Simulation summary

We ran PBEsol on Co2NBr [P3m1] (remark: doubtful) and found that its net spin moment is 0.28 μB per atom.
When ordered TiS1.5Te0.5 [P3m1, No. 156] (on the lattice of Mo2S3Te) is calculated with LDA, the net spin moment is 0.00 μB per atom.
We ran r2SCAN on FeSnGe [Ima2, No. 46] (spins ferromagnetic) and found that its net spin moment is 0.58 μB per atom.
We ran PBEsol on GaFe3Mo3Ge [Pm, No. 6] (on the lattice of Mo3Fe3SnGe) and found that its net spin moment is 0.83 μB per atom.